Simulation summary

Calculations on MoIrBe (space group Pnma) with DFT (r2SCAN) yield an average volume per atom of 13 Å³ per atom.
Calculations on the (110) facet of ScHfCu$_{2}$ (space group Fm-3m) with DFT (r2SCAN) yield a work function Φ of 3.8 eV.
With r2SCAN+U+rVV10, we obtain for MoPoCl2 (space group C2/m) a mass per unit volume of 5.73 g/cm3 and a decomposition energy (negative if stable) of 35 meV per atom.
With DFT (r2SCAN), we obtain for VIr$_{2}$Be (space group Fm-3m) a mass per unit volume of 14.75 g/cm3, a cohesive energy of the solid of 6.23 eV/atom and a DOS at the Fermi level of 0.78 per eV per atom.